Q: What does r2SCAN meta-GGA give for Nd5Ga3 (I4/mcm)?
A: The Ga–Ga nearest-neighbor distance is 2.59 Å and the shortest Nd–Ga distance is 3.16 Å.

Task: estimate the r²SCAN+rVV10 result for CuSe6Cl2 (P-1).
Answer: electron mass 14° off the [10−1] direction 2.7 mₑ, electron mass 16° off the [1−10] direction 4.1 mₑ and electron mass 32° off the [111] direction 13 mₑ